Calculated properties

FeIr4In3 [P4/mmm] (-1.2% biaxial strain in the (001) plane) was studied in r2SCAN meta-GGA, where its net spin moment equals 0.5 μ_B/atom.

Within rVV10, Fe7Ni2 [P-3m1] (+1.2% biaxial strain in the (0001) plane) is found to have a net spin moment of 2.2 μ_B/atom.